* gas-phase dissociative electron attachment e⁻ + HfCl3(dmp) → HfCl3 + dmp⁻, dmp: 3-dimethylaminopropyl: PBE0-D3(BJ)//ωB97X-D3(BJ) (remark: not checked against measurements) thermochemical threshold at 0 K 4.14 eV